According to optB88-vdW//r2SCAN+rVV10, the reaction O-H* + Ru(EtCp)2 → O-Ru(EtCp)* + EtCpH (Ru(EtCp)2 = bis(ethylcyclopentadienyl)ruthenium) at a full inhibitor layer of (dimethylamino)trimethylsilane (bound by SiMe3(NMe2) + H* → SiC3H9* + C2H7N; 2.8 per nm²) on amorphous SiO2 with 4.1 OH per 100 Å² of surface (surface cell area 1.45 nm²) (remark: not checked against measurements; a higher saddle may lie on the way; an unconfirmed saddle; one patch of a glass that a learned potential made; the slab has a lower form) has a transition-state energy (relative to the separated reactants) of 3.20 eV and an activation barrier (from the adsorbed state) of 4.07 eV.